Calculated properties

## GeSi11 [Cm, monoclinic]
GFN1-xTB (tight binding) results
remark: doubtful
electron effective mass: 0.33 electron masses

## silver thiophosphate [Pmn21, orthorhombic]
PBEsol results
electron effective mass: 0.20 electron masses

## MgGe3Zn2O6 [P3m1, trigonal]
r2SCAN+rVV10 results
electron effective mass: 0.41 electron masses

## Cd4Zn2Se3Te3 [Cm, monoclinic]
PBE+D3 results
electron effective mass: 0.06 electron masses

## Ba2HfZrO6 [P4/mmm, tetragonal], -0.8% biaxial strain in the (110) plane
PBEsol results
electron effective mass: 0.48 electron masses

## ZrGeSi2O8 [P3m1], on the lattice of TiGeSi2O8
r²SCAN results
electron effective mass: 0.69 electron masses

## Mg2CdZnO4 [P4mm]
WC results
electron effective mass: 0.23 electron masses

## GeC3O8 [C2, monoclinic]
PBEsol results
electron effective mass: 0.87 electron masses